{"compound": "bare TiN(100) surface", "system": "Si atom (bonded to Ti of the surface) of intact adsorbed SiI4, coverage 0.86 × 10¹⁴ cm⁻²", "method": "r2SCAN+rVV10", "remark": "partly dissociated, with a bond stretched by over 18%; at best metastable, as a reacted form is lower", "adsorbate–substrate bond distance d(Si–Ti) [Å]": 2.68, "height along the surface normal, measured from the adsorbate-free slab's topmost heavy atom [Å]": 2.6}